Task: estimate the r²SCAN result for Se substituting for O (Se_O) in bixbyite yttrium sesquioxide.
Answer: distance from the Se atom to its nearest neighbour, O (charge +6) 1.72 Å, displacement of the Se atom from the lattice site (charge +6) 2.40 Å, distance from the Se atom to its nearest neighbour, O (charge +4) 1.79 Å, displacement of the Se atom from the lattice site (charge +4) 2.02 Å, distance from the Se atom to its nearest neighbour, O (charge +2) 1.88 Å and displacement of the Se atom from the lattice site (charge +2) 1.34 Å

Q: What does HSE06 on r2SCAN+rVV10 geometries give for monoclinic (P21/c) HfO2 with Sc on 12.5% of the cation sites and Nb on 12.5% of the cation sites (stress-free, one quasi-random Hf24Sc4Nb4O64 cell) (remark: not checked against measurements)?
A: The calculated band gap (counting any defect levels) is 4.31 eV.

Task: estimate the r2SCAN+rVV10 result for monolayer MoS2, after adsorbing 0.7 O per nm² (1.40 nm² cell) (remark: from a provisional projection).
Answer: mean O-S ICOHP (added O bonded to 1 S) -12.47 eV and mean O-S bond order ICOBI (added O bonded to 1 S) 1.11

Task: estimate the RPBE result for a single Cu adatom at an A step (with a square microfacet), with Al in every second site of its edge, of Cu(111) (remark: the same calculation in r2SCAN+rVV10 missed its lab check on barriers; the added element's arrangement is assumed).
Answer: hopping barrier on the upper terrace 0.051 eV, hopping barrier along the step's foot 0.369 eV, barrier for descending the step by a hop, from its upper edge 0.224 eV, Ehrlich-Schwoebel barrier by a hop (descent saddle less terrace saddle) 0.133 eV, barrier for descending the step by exchange, from its upper edge 0.242 eV and Ehrlich-Schwoebel barrier by exchange (descent saddle less terrace saddle) 0.151 eV

Task: estimate the r2SCAN+rVV10 result for the etch step (*Ge)(*Si)SiCl2 + Cl(g) → (*Si)SiCl3 + *Ge• (Cl• breaking the Si-Ge back bond, from the Si side; once the site has reacted with 1 Cl2) on 2×1-reconstructed Si0.5Ge0.5(100) surface, one Cl per dimer atom (1.22 nm² surface cell) (remark: includes the strain of a crowded layer; its electronic state is in doubt; one random arrangement of the alloy; without the halogen atom's spin-orbit coupling).
Answer: zero-point correction to the reaction energy (from the separated reactants to the product) 0.03 eV

Task: estimate the r2SCAN+rVV10 result for cubic zinc-blende GaN with 16.7% of the cations substituted by Nd (no applied stress, one SQS realization with cell contents Ga40Nd8N48).
Answer: effective coordination number of Ga 4.0, mean bond length of Ga 1.963 Å, effective coordination number of Nd 4.0, mean bond length of Nd 2.295 Å, effective coordination number of N 3.6 and mean bond length of N 1.980 Å

Q: What does scalar-relativistic CCSD(T) give for an isolated neutral Sc–Cr atom pair (lowest-energy state found, zero impact parameter, as a function of c.m. collision energy) (remark: not checked against measurements; less sure, as one determinant describes the pair poorly)?
A: The distance of closest approach (at 1 eV) is 1.707 Å and the distance of closest approach (at 3 eV) is 1.551 Å.

Task: estimate the ωB97M-V//ωB97X-D3(BJ) result for the gas-phase dissociative electron attachment e⁻ + Al(iBu)Cl2 → AlCl2 + iBu⁻ (remark: not checked against measurements).
Answer: thermochemical threshold energy at 0 K 3.45 eV